Computed values

Crystal  Case  Theory  Remark  Sm incorporation energy from bixbyite Sm2O3 with monoclinic HfO2 formed [eV per Sm]  Change in the vacuum level difference across the slab relative to the undoped slab (surface closer to the dopants minus surface farther away) [eV]
a free-standing (101) film of 6 cation layers cut from tetragonal (P42/nmc) Hf0.5Zr0.5O2  indexed on a 3.6 × 3.6 × 5.2 Å cell, Hf and Zr in alternate planes, bare, doped with 2 Sm for Hf and 1 O vacancy per 45 Å² cell, dopants in the second cation layer  LDA on r2SCAN+rVV10 geometries  not checked against measurements  -0.766  -1.15